First-principles data

[r²SCAN+rVV10 with HSE06 band edges] S2Se4W3 in #187, sulfur on the tungsten site, site 2h at 1/3 2/3 0.32, in the growth that favours it most (remark: further charges may be stable; The perfect crystal gains by a distortion that a defect or a carrier set off in another calculation, so it is probably unstable at 0 K, and these numbers are for the undistorted form): midgap formation energy = 3.70 eV
[DFT (r2SCAN)] (01-11) A-Gd2O3 surface, top layer O, then Gd: surface energy = 0.97 J/m²